DFT results

Within r2SCAN, an O atom (bonded to 2 In, 1 Ga and 1 Zn; 2.63 Å from the defect) at interstitial H (charge -1; as H on metal; nearest metals In at 2.1 Å, In at 2.1 Å, Zn at 2.7 Å, Ga at 2.7 Å and In at 2.7 Å) in InGaZnO$_{4}$ (amorphous) (remark: not checked against measurements; a learned potential made the glass; usually not the lowest form at this charge; without the cell's charged background, about 0.2 eV higher per unit of positive charge; with the core hole its sign may differ) is found to have an initial-state O 1s binding-energy shift (relative to its element's mean in the defect-free film) of -0.41 eV and an initial-state O 1s binding-energy shift (relative to the same atom without the defect) of -0.12 eV.
The ligand transfer O* + Htfac → O-H* + tfac* (tfac = trifluoroacetylacetonate), which hands tfac to a top Si atom (originally bonded to 4 O) on amorphous SiO$_{2}$ at a free-OH density of 1.4 nm⁻² (surface area of 1.45 nm² per cell) was studied in ωB97M-V//r2SCAN+rVV10 (remark: not checked against measurements; one patch of a glass that a learned potential made; the site is in a strained three-membered ring; the surface is metastable, as it has a lower form), where its activation barrier (from the adsorbed state) equals 0.68 eV, its transition-state energy (relative to the separated reactants) equals 0.03 eV and its overall barrier (largest rise from any state to a later one) equals 0.68 eV.